AgCd2PaO6 in C2/m, No. 12 by HSE06 → calculated electronic band gap 2.62 eV
Na2Am(CO3)(PO4) in P2_1/m, No. 11 by HSE06 → calculated electronic band gap 3.12 eV
C7H8Cl3N in P2_1/c, No. 14 by HSE06 → calculated electronic band gap 3.91 eV
EuRuGe in P4/nmm, No. 129 by HSE06 → calculated electronic band gap 0.00 eV
Sc6Mg2C in Fm-3m, No. 225 by r2SCAN → calculated electronic band gap 0.00 eV
Sr2Nb2O7 in Cmcm by HSE06 → calculated electronic band gap 3.81 eV; vs expt.: Sr2Nb2O7 (layered perovskite, Cmc21): band gap 3.9 eV
Sc2HBr3 in C2/m by HSE06 → calculated electronic band gap 0.00 eV
BaPa2S6 in P-31m, No. 162 by HSE06 → calculated electronic band gap 2.90 eV
Tl2NpGeS4 in P2/m, No. 10 by HSE06 → calculated electronic band gap 1.21 eV
C4H4N6O4 in P2_1/c, No. 14 by HSE06 → calculated electronic band gap 2.58 eV
Na2AuInCl6 in P1, No. 1 by r2SCAN+rVV10 → calculated electronic band gap 2.98 eV
Ba2NiSb2 in C2/m, No. 12 by HSE06 → calculated electronic band gap 0.00 eV
MgCd4Se5 in R3m, No. 160 by GW (G0W0 from r2SCAN) → calculated electronic band gap 2.04 eV
Ce3Nd4SmN8 in R-3m by r2SCAN (remark: 4f levels left out) → calculated electronic band gap 0.00 eV
FeNi in Pnma, No. 62 by HSE06 → calculated electronic band gap 0.00 eV
PuClF in P-6m2 by HSE06 → calculated electronic band gap 1.05 eV
TlPuS2 in R-3m, No. 166 by HSE06 → calculated electronic band gap 1.99 eV
LiAgUTe3 in Cmcm, No. 63 by HSE06 → calculated electronic band gap 1.17 eV
Sr6HoSc(BO3)6 in R-3, No. 148 by r2SCAN (remark: 4f levels left out) → calculated electronic band gap 5.27 eV
TlLaGeS4 in P2_1/m, No. 11 by HSE06 → calculated electronic band gap 2.89 eV
cubic Laves phase YbRh2 by HSE06 → calculated electronic band gap 0.00 eV
BaPd5Sn3 in Cmcm, No. 63 by HSE06 → calculated electronic band gap 0.00 eV
CaCdGe in P-62m, No. 189 by HSE06 → calculated electronic band gap 0.00 eV
KOsOBr4 in C2/m, No. 12 by r2SCAN+rVV10 → calculated electronic band gap 0.13 eV